Task: estimate the PET-OMat-S (machine-learned potential) result for Ni<sub>4</sub>InGaZn<sub>2</sub> in Pmmm.
Answer: E<sub>form</sub> -0.22 eV per atom

Task: estimate the MACE-MPA-0 (machine-learned potential) result for rutile SnO<sub>2</sub>.
Answer: E<sub>form</sub> -1.82 eV per atom
When it is measured, the formation enthalpy is -580.7 kJ/mol (tetragonal, 298 K).

Task: estimate the r2SCAN result for an atomically thin sheet of ordered WS<sub>0.5</sub>Se<sub>1.5</sub> (remark: doubtful).
Answer: VBM depth below vacuum 5.31 eV

Task: estimate the RPBE result for CoTa<sub>2</sub>O<sub>6</sub> in P4<sub>2</sub>/mnm (uniaxial strain ε = +1.5% along [100]).
Answer: largest local spin magnetic moment μ<sub>spin</sub> 2.591 μB